Au₅Sr₁₂N₂ (space group No. 12) by r2SCAN meta-GGA => energy of formation -0.63 eV per atom
Ru₂Ca₃Ge₄ (space group No. 12) by r2SCAN meta-GGA => energy of formation -0.60 eV per atom
Si₂HI (space group No. 4) by r2SCAN+rVV10 => energy of formation -0.09 eV per atom
Ni₂HgI₆ (space group No. 162) by r2SCAN+U+rVV10 => energy of formation -0.27 eV per atom
Au₃PdY₂ (space group No. 25) by r2SCAN meta-GGA => energy of formation -0.82 eV per atom
C₉H₅BrO₂ (space group No. 4) by r2SCAN+rVV10 => energy of formation -0.14 eV per atom
GaZr₂ScC (space group No. 123) by r2SCAN meta-GGA => energy of formation -0.69 eV per atom
Y₈NSe₄S₃ (space group No. 166) by r2SCAN meta-GGA => energy of formation -2.08 eV per atom